Crystal & Space group & Case & Theory & Volume [Å³/atom] \\
\hline
Ba1 Bi2 Sn1 & No. 63 & +3% biaxial strain in the (100) plane & MACE-MPA-0 (machine-learned potential) & 36.5 \\
Cd3 Ni1 Ti8 & No. 123 & - & PBEsol & 16.8 \\
Au2 Ni1 Sn1 & No. 129 & - & vdW-DF-C09 & 16.8 \\
Ba1 Fe1 La2 O6 & No. 148 & - & r2SCAN & 15.0 \\